Computed values

At the DFT (PBEsol) level, MoTa (#123) (3:3 superlattice) shows a product of resistivity and electron mean free path along the c direction of 10.82 10⁻¹⁶ Ω m². At the DFT-LDA level, ZrHf (#187) (1:1 superlattice) shows a product of resistivity and electron mean free path along the c direction of 13.74 10⁻¹⁶ Ω m². According to DFT (PBEsol), RhCu (#166) (2:2 superlattice) has a product of resistivity and electron mean free path along the c direction of 7.744 10⁻¹⁶ Ω m². According to DFT (PBEsol), RuOs (P-3m1) (2 + 2 superlattice) has a product of resistivity and electron mean free path along the c direction of 4.306 10⁻¹⁶ Ω m².